gaseous ReCl, name: rhenium monochloride
functional: ωB97M-V//ωB97X-D3(BJ)
remark: a ground state's spin is unsure
electronic energy of the septet relative to the quintet: 0.16 eV

gaseous Mo(dmae)⁻, quintet, rearranged, anion of: (2-dimethylaminoethoxo)molybdenum
functional: ωB97M-V//ωB97X-D3(BJ)
remark: a ground state's spin is unsure
electronic energy of the septet relative to the quintet: 0.25 eV

gaseous MnBr2⁺, quintet, cation of: manganese dibromide
functional: B2GP-PLYP-D3(BJ)//ωB97X-D3(BJ)
electronic energy of the septet relative to the quintet: 0.15 eV

gaseous Mo(allyl)⁻, quintet, anion of: (allyl)molybdenum
functional: PBE0-D3(BJ)//ωB97X-D3(BJ)
remark: a ground state's spin is unsure
electronic energy of the septet relative to the quintet: 0.34 eV

gaseous MoH⁻, quintet, anion of: molybdenum monohydride
functional: ωB97M-V//ωB97X-D3(BJ)
remark: a ground state's spin is unsure
electronic energy of the septet relative to the quintet: 0.16 eV